Simulation summary

Pb4Sn2VSbO13 (space group P21), (001) surface by r²SCAN -> surface energy 0.95 J/m^2
fischesserite AuAg<sub>3</sub>Se<sub>2</sub> (110) surface, another cut by r²SCAN (remark: may be polar) -> surface energy 0.46 J/m^2
tetragonal ZrBiYPbO<sub>6</sub> (100) surface (space group P4bm) by r2SCAN+rVV10 -> surface energy 1.00 J/m^2
chalcopyrite silver gallium ditelluride (101) surface by r2SCAN+rVV10 -> surface energy 0.44 J/m^2
YIrH6 (space group R-3m), (01-12) surface by r²SCAN -> surface energy 0.37 J/m^2
orthorhombic GeOsSe (011) surface (space group Pmn2<sub>1</sub>) by r2SCAN+rVV10 (remark: may be polar) -> surface energy 1.66 J/m^2
orthorhombic Ta<sub>3</sub>Al<sub>2</sub>CoSr<sub>6</sub>O<sub>18</sub> (100) surface (space group Immm), no spin by r2SCAN+rVV10 -> surface energy 1.89 J/m^2
hexagonal Hf-Zr compound HfZr (11-20) surface (space group P-6m2) by r²SCAN -> surface energy 1.87 J/m^2
tetragonal Al<sub>3</sub>LiP<sub>2</sub>S<sub>2</sub> (001) surface (space group P-4m2) by r²SCAN (remark: may be polar) -> surface energy 1.25 J/m^2
orthorhombic Au-Zn compound Au<sub>2</sub>Zn<sub>3</sub> (131) surface (space group Fdd2) by r2SCAN+rVV10 -> surface energy 1.10 J/m^2
Mg2Nb2Ag5In (space group P4mm), (111) surface by GGA-PBEsol -> surface energy 1.26 J/m^2
Ca2Te7O16 (space group C2), (001) surface by r²SCAN -> surface energy 0.46 J/m^2
MoZn2 (space group P63/mmc), (20-21) surface by r²SCAN -> surface energy 2.07 J/m^2
rhombohedral scandium indium oxide ScInO (10-11) surface (space group R-3m) by r²SCAN -> surface energy 0.82 J/m^2
monoclinic Ta<sub>2</sub>YO<sub>5</sub>N (110) surface (space group Pc) by r²SCAN -> surface energy 1.50 J/m^2
monoclinic HfTeS (20-1) surface (space group P2/m) by r2SCAN+rVV10 -> surface energy 0.15 J/m^2
Ti2SiC (space group P63/mmc), (10-10) surface by r²SCAN -> surface energy 1.93 J/m^2
Cs2AlTe2I (space group I-4m2), (114) surface by r²SCAN -> surface energy 0.19 J/m^2
orthorhombic AgLaCaSeS<sub>2</sub> (213) surface (space group Pnma) by r²SCAN -> surface energy 0.68 J/m^2
orthorhombic Sc<sub>2</sub>SiS (010) surface (space group Cmcm) by r²SCAN -> surface energy 0.55 J/m^2
monoclinic Ti<sub>3</sub>ZnBi<sub>2</sub>Sr<sub>2</sub>O<sub>12</sub> (100) surface (space group Cm) by r²SCAN -> surface energy 1.10 J/m^2
monoclinic titanium tungsten oxide TiWO<sub>4</sub> (20-1) surface (space group C2/m) by r2SCAN+rVV10 -> surface energy 1.42 J/m^2
CuAu-ordered InAlAs2 (space group P-4m2), (001) surface by r2SCAN+rVV10 -> surface energy 1.02 J/m^2
trigonal Cu<sub>2</sub>SiC<sub>2</sub>O<sub>2</sub>F<sub>6</sub> (01-12) surface (space group P-3) by r2SCAN+U+rVV10 (remark: perhaps lowered by a distortion) -> surface energy 0.09 J/m^2
tetragonal Zn<sub>2</sub>GeSiSb<sub>4</sub> (132) surface (space group I-4) by r²SCAN (remark: may be polar) -> surface energy 0.66 J/m^2
tetragonal magnesium niobium silicide MgNb<sub>2</sub>Si<sub>2</sub> (221) surface (space group P4/mbm) by r²SCAN -> surface energy 2.01 J/m^2
monoclinic Cd<sub>2</sub>Se<sub>3</sub>S (010) surface (space group Pm) by r2SCAN+rVV10 (remark: perhaps lowered by a distortion) -> surface energy 0.47 J/m^2
orthorhombic barium bismuth oxide Ba<sub>3</sub>Bi<sub>2</sub>O (110) surface (space group Cmcm) by r2SCAN+rVV10 -> surface energy 0.52 J/m^2
Pt5P5HS5Cl2 (space group Cc), (510) surface by r²SCAN -> surface energy 0.82 J/m^2
tetragonal GaCo<sub>4</sub>FeMnSi (112) surface (space group P4/mmm) by r²SCAN -> surface energy 2.31 J/m^2
alpha-sodium tetrathiophosphate (100) surface by r2SCAN+rVV10 -> surface energy 0.42 J/m^2
monoclinic Ga<sub>3</sub>InMg<sub>4</sub>Sb<sub>4</sub>Se<sub>4</sub> (001) surface (space group Pm) by r2SCAN+rVV10 -> surface energy 0.52 J/m^2